formula	space group	theory	remark	enthalpy of formation [eV per atom]
AlPdCa	P4/nmm	r²SCAN	-	-0.73
AlInCu2O4	P2/m	MS0	-	-1.67
GaIn3ScN5	R3m	GGA-PBEsol	-	-0.40
RhMgSi	P-62m	HSE	doubtful: it includes the strain energy of another functional's geometry	-0.69
TaVCSe2	P3m1	r2SCAN+D3(BJ)	-	-0.83
Sn2GeSi6C	Cm	PET-MAD-S 1.6 (machine-learned potential)	-	0.30
Li2Na2Cl3Br	P4/mmm	DFT-LDA	doubtful: it includes the strain energy of another functional's geometry	-1.90
AlNaS2	C2	GGA-PBEsol	-	-1.17
GaZrSc	P4/nmm	r2SCAN+D3(BJ)-ATM	-	-0.44
TaCu3	Fm-3m	BEEF-vdW	-	0.16
CdHg3ZnTe5	R3m	PET-OMat-S (machine-learned potential)	-	-0.27
Hf2ZrB6	P6/mmm	r2SCAN+D3(BJ)-ATM	-	-1.09
VNbLu2O8	I-4	optB88-vdW	doubtful: it includes the strain energy of another functional's geometry	-3.39
In4AlP5	Imm2	DFT-LDA	-	-0.30
IrB4	R-3m	optB88-vdW	doubtful: it includes the strain energy of another functional's geometry	0.12
HfZr3Au2	P4mm	vdW-DF-cx	-	-0.45